Calculated properties

Within r2SCAN meta-GGA, an atomically thin sheet of MoSeTe (under an in-plane biaxial strain of +2.4%) is found to have an ionisation energy of 5.3 eV.

Within r2SCAN meta-GGA, an atomically thin sheet of SbOBr is found to have an ionisation energy of 6.7 eV.

An atomically thin sheet of Mg₂SiSe₆S (under an in-plane biaxial strain of +0.75%) was studied in HSE06 hybrid DFT (remark: doubtful: the cells may differ in a second way, such as a distortion that only some of them made, so their differences needn't come from the stated change), where its ionisation energy equals 6.6 eV.

A sheet of BiSbCl6 was studied in DFT-LDA, where its ionisation energy equals 7.4 eV.

An atomically thin sheet of ordered MoS₁.₅Se₀.₅ was studied in DFT-LDA (remark: doubtful), where its ionisation energy equals 6.2 eV.

Within DFT (PBEsol), an atomically thin sheet of BN is found to have an ionisation energy of 5.9 eV.

An atomically thin sheet of Ge₂MoCrTe₆ (under an in-plane biaxial strain of +1%) was studied in DFT (PBEsol), where its ionisation energy equals 5.1 eV.

Within r2SCAN meta-GGA, an atomically thin sheet of ordered In₀.₅Ga₀.₅S₀.₂₅Se₀.₇₅ (remark: doubtful) is found to have an ionisation energy of 6.4 eV.

An atomically thin sheet of HfTe₂ was studied in r2SCAN meta-GGA, where its ionisation energy equals 4.8 eV.

An atomically thin sheet of PtSSe was studied in RPBE (remark: doubtful), where its ionisation energy equals 6.3 eV.

An atomically thin sheet of P was studied in RPBE, where its ionisation energy equals 5.0 eV.

Within HSE06@PBE, an atomically thin sheet of InS is found to have an ionisation energy of 6.8 eV.

A sheet of Bi2InSbTe6 was studied in DFT (PBEsol) (remark: doubtful), where its ionisation energy equals 5.2 eV.

An atomically thin sheet of MnBi₂S₄ was studied in HSE06 hybrid DFT, where its ionisation energy equals 6.2 eV.

Within RPBE, an atomically thin sheet of ordered MoS₀.₅Se₁.₅ (remark: doubtful) is found to have an ionisation energy of 5.2 eV.

Within WC, an atomically thin sheet of Nb₂MoS₅Se (remark: doubtful) is found to have an ionisation energy of 6.0 eV.

Within DFT (PBEsol), a sheet of TiSSe (remark: doubtful) is found to have an ionisation energy of 6.2 eV.

Within r2SCAN meta-GGA, an atomically thin sheet of ordered Mg₀.₅Cd₀.₅Cl₂ is found to have an ionisation energy of 8.3 eV.

Within DFT (PBEsol), a sheet of CdSe is found to have an ionisation energy of 5.0 eV.

An atomically thin sheet of GaS (ΔL/L_0 = +1% along the in-plane direction orthogonal to a shortest lattice vector, other dimensions clamped) was studied in r2SCAN meta-GGA, where its ionisation energy equals 6.5 eV.

An atomically thin sheet of ordered W₀.₅Mo₀.₅Se₂ was studied in HSE06 hybrid DFT, where its ionisation energy equals 5.6 eV.

Within DFT (PBE), an atomically thin sheet of Bi₃Sb₃Se₂STe₆ (+3% in-plane uniaxial strain perpendicular to the shortest lattice vector) (remark: doubtful) is found to have an ionisation energy of 5.9 eV.

An atomically thin sheet of H₂FeO₂ (under an in-plane biaxial strain of -1%) was studied in r2SCAN meta-GGA, where its ionisation energy equals 1.2 eV.

Within DFT-LDA, an atomically thin sheet of Mo₃SSe₃Te₂ (under an in-plane biaxial strain of +1%) (remark: doubtful) is found to have an ionisation energy of 5.4 eV.